Compound; Symmetry; Case; Theory; Remark; Result
C2I4O2Pt2; C2/c; -; r²SCAN+D3(BJ); -; "shortest distance from O to its first shell of neighbours 1.137 Å; longest distance from O to its first shell of neighbours 1.137 Å"
strontium iron copper oxide Sr2FeCuO4; C2/m; -; HSE; -; "shortest distance from O to its first shell of neighbours 1.783 Å; longest distance from O to its first shell of neighbours 1.872 Å"
PbTiGeO5; C2/c; at 8 GPa; r²SCAN; doubtful: two programs disagree under PBEsol; shortest distance from O to its first shell of neighbours 1.751 Å
Cl4MoOTl; C2; -; r²SCAN+rVV10; -; "shortest distance from O to its first shell of neighbours 1.696 Å; longest distance from O to its first shell of neighbours 1.696 Å"
Hf2MoWO10; Pm; -; r²SCAN; -; "shortest distance from O to its first shell of neighbours 1.707 Å; longest distance from O to its first shell of neighbours 2.169 Å"
KOsOCl4; C2/m; -; r²SCAN+D3(BJ); -; "shortest distance from O to its first shell of neighbours 1.853 Å; longest distance from O to its first shell of neighbours 1.853 Å"
potassium iron oxide K6Fe2O5; Cm; -; HSE; -; "shortest distance from O to its first shell of neighbours 1.849 Å; longest distance from O to its first shell of neighbours 1.888 Å"
strontium zirconium iridium oxide Sr2ZrIrO6; C2/m; -; r²SCAN; -; "shortest distance from O to its first shell of neighbours 1.992 Å; longest distance from O to its first shell of neighbours 2.070 Å"